First-principles data

Crystal & Space group & Case & Functional & Remark & Minimum eigenvalue of ΔP$_{ij}$ = P$_{ij}$(saddle) − ⟨P$_{ij}$(ground state)⟩, averaged over orientations, P being the elastic dipole tensor (positive for expansion) [eV] & Intermediate principal value of the saddle-point elastic dipole tensor relative to the orientation-averaged ground state (positive = expansive) [eV] & Largest principal value of the saddle-point elastic dipole tensor relative to the orientationally averaged ground-state dipole tensor (positive for lattice expansion) [eV] \\
\hline
monoclinic zirconium dioxide & P2$_{1}$/c, #14 & diffusion of the $\mathrm{Cl_{O}}$-$\mathrm{V_{O}}$ complex, path: the lowest for long-range travel within one plane, charge +1 & DFT (r2SCAN) & a rival form or path lies close; not checked against measurements & -12.1 & 3.4 & 14.7 \\